Within optB88-vdW, a CoMnNbHf(110) slab in F-43m (6.5 Å thick) is found to have a near-Fermi-level density of states (DOS, window half-width ≈ 0.2 eV) of 1.139 states/eV per atom, a spin polarization near E_F of -22.54 % and a largest on-site spin moment of 2.404 Bohr magnetons.

Ga2Pt2Ca in P4/nmm was studied in DFT (PBEsol), where its near-Fermi-level density of states (DOS, window half-width ≈ 0.2 eV) equals 0.430 states/eV per atom, its G_Hill equals 32.36 GPa, its isotropic Young's modulus in the Voigt–Reuss–Hill (VRH) scheme equals 89.06 GPa, its elastic stiffness coefficient c11 equals 135.3 GPa, its elastic stiffness coefficient c12 equals 105.5 GPa and its elastic stiffness coefficient c13 equals 106.8 GPa.

Within MGGAC, InAuMgCa in Cmc21 is found to have a near-Fermi-level density of states (DOS, window half-width ≈ 0.2 eV) of 0.392 states/eV per atom.

Pt7MnSi2 in I4/mmm was studied in r2SCAN meta-GGA (remark: not the ground state), where its near-Fermi-level density of states (DOS, window half-width ≈ 0.2 eV) equals 0.406 states/eV per atom, its spin polarization near E_F equals -6.35 % and its largest on-site spin moment equals 4.241 Bohr magnetons.

Within r2SCAN meta-GGA, a Co2Cr(001) slab in Cmcm (5.9 Å thick) (remark: doubtful) is found to have a near-Fermi-level density of states (DOS, window half-width ≈ 0.2 eV) of 0.964 states/eV per atom, a spin polarization near E_F of -18.62 % and a largest on-site spin moment of 2.823 Bohr magnetons.

The (001) surface of Pd6AuIn5 in Immm (6.8 Å film) was studied in DFT (PBEsol), where its near-Fermi-level density of states (DOS, window half-width ≈ 0.2 eV) equals 0.335 states/eV per atom.

Ta5Ru in C2/m was studied in DFT (PBEsol), where its near-Fermi-level density of states (DOS, window half-width ≈ 0.2 eV) equals 0.679 states/eV per atom.

Within r2SCAN+rVV10, a Ni2Ti3(110) slab in P4/mmm (6.3 Å thick) (remark: doubtful) is found to have a near-Fermi-level density of states (DOS, window half-width ≈ 0.2 eV) of 1.209 states/eV per atom.

a Heusler InAu2Dy(110) slab (4.9 Å thick) was studied in HSE06 hybrid DFT (remark: doubtful), where its near-Fermi-level density of states (DOS, window half-width ≈ 0.2 eV) equals 0.427 states/eV per atom.

Within DFT (PBEsol), a ZrMnS3(100) slab in P21/m (13.9 Å thick) is found to have a near-Fermi-level density of states (DOS, window half-width ≈ 0.2 eV) of 0.377 states/eV per atom, a spin polarization near E_F of 27.38 % and a largest on-site spin moment of 4.074 Bohr magnetons.

a Sc4C2SbTe(11-20) slab in P-6m2 (5.2 Å thick) was studied in r2SCAN+SOC, where its near-Fermi-level density of states (DOS, window half-width ≈ 0.2 eV) equals 0.422 states/eV per atom.

The (100) surface of GdOs2Si2 in I4/mmm (4.1 Å film) was studied in PBEsol+SOC, where its near-Fermi-level density of states (DOS, window half-width ≈ 0.2 eV) equals 0.931 states/eV per atom, its largest on-site spin moment equals 6.697 Bohr magnetons and its maximum absolute site-resolved orbital moment m_orb equals 0.095 Bohr magnetons.

Within optB86b-vdW, the (010) surface of Ag3BiTe4 in Pmn21 (15.5 Å film) is found to have a near-Fermi-level density of states (DOS, window half-width ≈ 0.2 eV) of 0.545 states/eV per atom.

The (001) surface of LaNiCu2 in P-1 (6.0 Å film) was studied in DFT (PBEsol), where its near-Fermi-level density of states (DOS, window half-width ≈ 0.2 eV) equals 0.928 states/eV per atom.

Within HSE06 hybrid DFT, a La4As2TeS(110) slab in Imma (12.2 Å thick) is found to have a near-Fermi-level density of states (DOS, window half-width ≈ 0.2 eV) of 0.302 states/eV per atom.

Within HSE06 hybrid DFT, an Au3Pd(0001) slab in P63/mmc (9.4 Å thick) (remark: doubtful) is found to have a near-Fermi-level density of states (DOS, window half-width ≈ 0.2 eV) of 0.268 states/eV per atom.